Simulation summary

- initially bare Cu(111), after adsorbing 13.7 I per nm², removal of one surface atom as CuI(g), 0.66 nm² cell: RPBE//r2SCAN+rVV10 (remark: not checked against measurements; a rebuilt layer, which a real surface needn't reach; an upper bound; r2SCAN+rVV10's magnetism here may be an artefact) energy required for removal at the least strongly held site found, any ligands being taken from the surface 2.29 eV
- bixbyite In2O3 [Ia-3], interstitial N, charge +2, spin 1/2, about C1 symmetry, nucleus: O with 1 N at 1.34 Å and 2 In at 2.27 to 2.32 Å, 1.34 Å from the atom with the most spin: r2SCAN on HSE06 geometries (remark: in a test radical the isotropic part was over 25% off the all-electron value) isotropic ¹⁷O hyperfine constant A_iso -26.1 MHz, axial component of the ¹⁷O hyperfine tensor, (A∥ − A_iso)/2 -27.6 MHz